First-principles data

[EAM (force field)] monoclinic TiTa2Mo4 in C2/m: lowest optical phonon at the zone centre (negative if imaginary) = 110.1 cm⁻¹